Calculated properties

## tetragonal intermetallic Zr3Sc3Ru2Pt4 (I4/mmm, #139)
r2SCAN results
remark: doubtful
ΔE_mix vs. P4/mmm Sc3RuPt2 and P4/mmm Zr3RuPt2: -10.74 meV per atom

## tetragonal intermetallic Zr5ScRu2Pt4 (I4mm, #107)
rev-vdW-DF2 results
remark: doubtful: it includes the strain energy of another functional's geometry
ΔE_mix vs. P4/mmm Sc3RuPt2 and P4/mmm Zr3RuPt2: -2.003 meV per atom